Simulation summary

crystal, space group, theory, result
NaAsTeO6, P-31c, r2SCAN shifted to the HSE06 gap, refractive index at long wavelengths 1.79; electronic permittivity 3.19; refractive index at 589 nm 1.81; birefringence at long wavelengths 0.097; birefringence at 589 nm 0.104; Abbe number 45
manganese titanium oxide Mn2Ti2O7, C2/m, r2SCAN+U shifted to the HSE06 gap, refractive index at long wavelengths 2.23; electronic permittivity 4.96; refractive index at 589 nm 3.12; birefringence at long wavelengths 0.447; birefringence at 589 nm 2.259; onset of direct absorption at 1 per μm 2.09 eV